DFT results

compound; space group; functional; result
LiCuPdF6; P4_2nm; hybrid DFT (HSE06); theoretical band gap 0.00 eV
YScMg; Cmcm; DFT (r2SCAN); "elastic constant (C44) 4.9 GPa; elastic constant (C55) 40.2 GPa; elastic constant (C66) 40.7 GPa"